Na$_{3}$Li$_{2}$Fe$_{3}$Zr$_{2}$Ti$_{2}$O$_{15}$ [P3] / r2SCAN / modulus of elasticity in shear 44 GPa / Young's modulus 116 GPa